Simulation summary

Within N12, Sr2Pt4AgSb3 [P-4m2] is found to have an energy of formation of -0.65 eV/atom.

Within HSE, Ti2RuNiBi2 [I-42d] (+0.8% biaxial strain in the (001) plane) is found to have a mean electron mass of 0.75 m_e.